Task: estimate the r2SCAN result for an O atom (bonded to 2 In, 1 Ga and 1 Zn; 3.01 Å from the defect) at interstitial H (charge -1; as H on metal; nearest metals In at 1.7 Å, Ga at 2.4 Å, In at 2.6 Å, In at 3.1 Å and In at 3.2 Å) in glassy InGaZnO₄ (remark: such values missed their lab check; a learned potential made the glass; usually not the lowest form at this charge).
Answer: ¹⁷O quadrupole coupling constant (C_Q) 2.35 MHz and quadrupolar asymmetry parameter ηQ 0.27